Simulation summary

Calculations on CaZnPH (space group R-3m) with rev-vdW-DF2 yield an incompressibility of 62 GPa.